Simulation summary

the reaction cyclo[C(CHCH2)CHCHCHCH]* + O* → cyclo[C(CHCH)CHCHCHCH]* + OH* on Ni(111) | r²SCAN+rVV10//rev-vdW-DF2 (remark: the same calculation in rev-vdW-DF2 missed its lab check) | Ea relative to separately adsorbed reactants 1.08 eV
a-Al2O3/a-InGa3Zn2O8 stack, O atom (bonded to 1 Al at 1.74 Å, 1 Ga at 1.85 Å and 1 Zn at 2.01 Å; 4.0 Å from the defect's centre; 1.1 Å into the amorphous InGa3Zn2O8 from the interface) at an O vacancy with added 2 H (charge +4; 1.1 Å into the amorphous Al2O3 from the interface) in a stack | HSE06 (remark: one small model of the interface; includes a wider rearrangement of the stack; atoms move off their sites; the passivant doesn't stay bonded at the defect) | oxygen partial atomic charge (IAO scheme, ground state) -0.96 e
the reaction SiH4* → SiH3* + H* on Si-terminated PtSi(011) (axes b < a < c) | r²SCAN+rVV10//rev-vdW-DF2 (remark: not checked against measurements) | ΔE_rxn (species adsorbed separately) -1.63 eV
4H-silicon carbide, Au at an interstitial site (Au_{i}) | HSE06 (remark: a lower state may be missing; the guest may have taken a host atom's site; a further charge may be stable; this method missed its lab check) | max. stable charge state q 2 e
α-cristobalite SiO2(101) with 4.9 single silanols per nm², etch step (*O)TiF3 + HF(g) → *OH + TiF4(g) (HF breaking the last Ti-O back bond; once the site has reacted with 2 HF; Ti in place of the reacting Si atom; the site also has a dative bond to *OH), 1.63 nm² cell | r²SCAN+rVV10 (remark: not checked against measurements; a better way to the gas may need less) | desorption energy of the gas-phase product 0.68 eV
gaseous GaMe(Me-amd)⁻, singlet, anion of: (N,N'-dimethylacetamidinato)(methyl)gallium | ωB97X-D3(BJ) | Hirshfeld charge on Ga -0.15 e | Hirshfeld charge of the methyl ligand -0.38 e | Hirshfeld charge on the N,N'-dimethylacetamidinato ligand -0.47 e
clean Si0.5Ge0.5(001)-(2×1) strained to Si (−2.0%), reaction AsH3(g) → AsH2* + H* (dissociative adsorption; AsH2 goes to the Ge atom and H to the Si atom) at the two atoms of one dimer (bare Si and bare Ge), 2.36 nm² cell | transition-state theory on RPBE//r²SCAN+rVV10 (remark: r2SCAN+rVV10 missed its lab check on barriers; a higher saddle may lie on the way; one random arrangement of the alloy) | log rate (base 10, s⁻¹ per free site) with the gas at 1 Torr as the initial state, at 400 °C -1.9 | log rate (base 10, s⁻¹ per free site) with the gas at 1 Torr as the initial state, at 600 °C -0.7 | log rate (base 10, s⁻¹ per free site) with the gas at 1 Torr as the initial state, at 800 °C 0.1 | log rate (base 10, s⁻¹ per free site) with the gas at 1 Torr as the initial state, at 1000 °C 0.7
isolated neutral Zn–Cd atom pair, lowest electronic state found, relative to the separate atoms | scalar-relativistic r²SCAN (remark: not checked against measurements) | pair interaction energy at an interatomic distance of 0.35 Å 6008.2 eV | pair interaction energy at an interatomic distance of 0.4 Å 4191.1 eV | pair interaction energy at an interatomic distance of 0.45 Å 3025.1 eV | pair interaction energy at an interatomic distance of 0.5 Å 2162.5 eV | pair interaction energy at an interatomic distance of 0.6 Å 1145.1 eV | pair interaction energy at an interatomic distance of 0.7 Å 660.3 eV
bare tungsten(110), reaction CHO2* → H* + CO2 at a full inhibitor layer of HCOOH (bound by HCOOH → CHO2* + ½ H2; 7.4 per nm²), 1.48 nm² cell | r²SCAN+rVV10 (remark: this method missed its lab check on layers' densities and losses) | ΔE_rxn to the adsorbed products 0.35 eV | reaction energy including product desorption 1.93 eV | product desorption energy 1.59 eV
amorphous In-Ga-Zn-O (In:Ga:Zn = 2:2:1), H atom (of a hydroxyl; nearest O at 0.973 and 2.05 Å; its O has Ga at 1.86 Å (which has 4 O), In at 2.31 Å (6 O), Zn at 2.39 Å (5 O)) at interstitial H (charge +1; as a hydroxyl; nearest metals Ga at 2.4 Å, In at 2.5 Å, Zn at 2.8 Å, Ga at 2.9 Å and In at 3.4 Å) | LAK on r²SCAN geometries (remark: such values missed their lab check, which had only other elements; a learned potential made the glass) | C_Q(²H) 0.274 MHz | quadrupolar asymmetry parameter ηQ 0.05
IrAl (#221), suspended (111)-oriented film, 0.78 nm in thickness,, 9 atomic layers, both faces Al-terminated, 300 K, current along [10-1] | PBEsol + non-self-consistent spin-orbit coupling on rescaled r²SCAN geometries (remark: not checked against measurements) | ballistic-limit G/W 5.45 G₀/nm | ballistic Landauer conductance per cross-sectional area G/A 0.544 ×10¹⁵ S/m² | bulk-normalized ballistic conductance per area 1.77 | CRTA conductivity divided by the bulk value at identical τ 1.46
a-Al2O3/a-InGaZnO4 stack, O atom (bonded to 1 H at 0.99 Å, 1 Ga at 1.88 Å and 1 In at 2.23 Å; bonded to the added H; 3.8 Å into the amorphous InGaZnO4 from the interface) at interstitial H (charge +1; 4.7 Å into the amorphous InGaZnO4 from the interface) in a stack | PBEsol ΔSCF on HSE06 geometries (remark: atoms' shifts narrowly missed their lab check; one small model of the interface; includes a wider rearrangement of the stack; not converged with the cell's size) | defect-induced shift in the O 1s binding energy of the same atom 1.50 eV | O 1s binding-energy shift excluding final-state screening, vs. the same atom with no defect 0.83 eV